Simulation summary

CSi<sub>3</sub> (#164), neutral vacant carbon site, 32-atom simulation cell, Si-rich chemical potentials by PBEsol+D3(BJ) (remark: doubtful: it includes the strain energy of another functional's geometry) → formation energy E<sub>f</sub> 0.01 eV
Ba<sub>2</sub>Sb<sub>2</sub>Zn (#36) by HSEsol → computed E<sub>g</sub> 0.74 eV
Pb<sub>2</sub>SeSrTe<sub>2</sub> (#71) by LDA → harmonic mean of the directional hole effective masses 0.176 m0
ScAgSe2 (P-3m1), (10-10) surface, 10.0 Å film by r2SCAN → VBM depth below vacuum 5.57 eV
RbHgF2Br (P21/m), (010) surface, 7.3 Å film by PBEsol → VBM depth below vacuum 6.37 eV
Li<sub>2</sub>MnO<sub>6</sub>Te (#5) by DD-PBE0 → computed widest DOS gap near the Fermi level E<sub>F</sub> 4.123 eV, computed HOMO-LUMO gap 4.123 eV, largest on-site spin moment 2.717 μB
Nb13Pd3 (Amm2) by r²SCAN+rVV10 → DOS within ~0.4 eV of E<sub>F</sub> 0.851 states/eV per atom
SrV2MoO8 (C2/m) by PBEsol+DMFT → maximum long-time d-shell magnetic moment in the paramagnetic phase 1.341 μB, largest instantaneous d-shell magnetic moment 1.934 μB
LaMg<sub>3</sub>Rh<sub>8</sub> (#8) by r2SCAN → lattice parameter a 9.014 Å, cell length b 5.204 Å, c-axis lattice parameter 9.070 Å
LaNa<sub>2</sub>SbTe<sub>4</sub> (#10) by LDA → E<sub>form</sub> -0.91 eV atom⁻¹
PtRh<sub>2</sub> (#164), neutral vacant platinum site, 27-atom simulation cell, Pt-rich chemical potentials by HSE06 (remark: doubtful: it includes the strain energy of another functional's geometry) → formation energy E<sub>f</sub> 1.44 eV
O<sub>6</sub>Ru<sub>2</sub>Sr(10-11) (#162), 10.2 Å thin film by r2SCAN → surface energy σ 0.65 J/m^2
Nb<sub>7</sub>Ta<sub>2</sub>(010) (#12), 9.3 Å thin film by HISS → work function φ 4.87 eV
SnGeSi4 (P3m1), neutral Si-on-Sn antisite (next to 3 Ge and 1 Si), 36-atom cell, from the pure elements by BEEF-vdW (remark: doubtful: it includes the strain energy of another functional's geometry) → formation energy E<sub>f</sub> -0.77 eV
I<sub>6</sub>SnSr<sub>2</sub> (#12), 2D sheet, layer count 1 by r²SCAN+D3(BJ) → harmonic mean of the directional hole effective masses 1.273 m0
In3Bi3TeSe5 (Cm) by MACE-MPA-0 (machine-learned potential) → VRH shear modulus G 11.07 GPa, Hill Young's modulus E<sub>H</sub> 29.45 GPa, highest zone-center phonon frequency of the computed cell 147.2 cm⁻¹, energy relative to the composition-weighted average of InBiTe<sub>2</sub> and InBiSe<sub>2</sub> in their R3m forms 6.945 meV/atom, Hill-averaged Poisson ratio 0.331, polycrystalline longitudinal sound velocity 2.582 km s⁻¹
Cu<sub>2</sub>LuSi<sub>2</sub> (#139), neutral copper-on-silicon antisite, supercell size: 25 atoms, reference: pure elements by r²SCAN+D3(BJ)-ATM → formation energy E<sub>f</sub> 1.14 eV
Cl<sub>6</sub>CsSb (#148), neutral vacant cesium site, supercell of 32 atoms by WC → total spin magnetic moment of the cell 0.969 μB, largest on-site spin moment 0.023 μB
SZr (#129), lithium on the zirconium site, with 25% lithium by GFN1-xTB (tight binding) → DOS within ~0.4 eV of E<sub>F</sub> 2.675 states/eV per atom
NiSiTi (#189) by HSE12s → DOS within ~0.4 eV of E<sub>F</sub> 0.377 states/eV per atom
GeNiSiTi(100) (#31), 3.8 Å thin film by r2SCAN → surface energy σ 1.31 J/m^2
alpha-UB2C (001) surface, t_film = 8.1 Å by r2SCAN → work function φ 4.48 eV
In<sub>2</sub>O<sub>5</sub>V(001) (#63), 15.4 Å thin film by PBEsol → computed E<sub>g</sub> 0.00 eV
Co<sub>3</sub>PtSc<sub>2</sub> (#194), neutral vacant scandium site, supercell of 36 atoms by PBEsol → DOS within ~0.4 eV of E<sub>F</sub> 1.039 states/eV per atom, spin polarisation in the vicinity of the Fermi level -29.59 %, total spin magnetic moment of the cell 16.15 μB, largest on-site spin moment 1.145 μB
MgPbSe<sub>2</sub>(11-20) (#160), 12.0 Å thin film by sX-LDA → computed E<sub>g</sub> 1.87 eV
IrNiTaZn(100) (#119), 5.8 Å thin film by MVS → DOS within ~0.2 eV of E<sub>F</sub> 0.739 states/eV per atom
S<sub>3</sub>Sr, slab model of the (100) surface, ca. 13 Å thick by vdW-DF-cx → conduction band minimum below the vacuum level 4.14 eV
GaIn<sub>5</sub>P<sub>6</sub> (#5), neutral indium-on-phosphorus antisite (site 1 of 3), supercell size: 36 atoms, reference: pure elements by r²SCAN+D3(BJ)-ATM → formation energy E<sub>f</sub> 3.10 eV
At<sub>2</sub>FLa (#160), 2D sheet, 4-layer by rVV10 → cleaving energy 0.32 J/m^2
D024 Pd<sub>3</sub>Ti (#194), molybdenum on the titanium site (site 2 of 2), on 1 of 12 sublattice sites by PBEsol → DOS within ~0.4 eV of E<sub>F</sub> 0.605 states/eV per atom
Mg7Zn2Al2 (C2/m), (100) surface, 10.6 Å film by r2SCAN → work function φ 3.77 eV
Pt<sub>2</sub>Si<sub>2</sub>Zr (#129) by PBEsol → K<sub>0</sub> 197 GPa